Simulation summary

Compound & Space group & Functional & Energy of mixing from AgZn and PdZn in the R-3m structure [meV/atom] \\
\hline
AgPdZn2 intermetallic & P2/m & SevenNet-0 (machine-learned potential) & -20.76 \\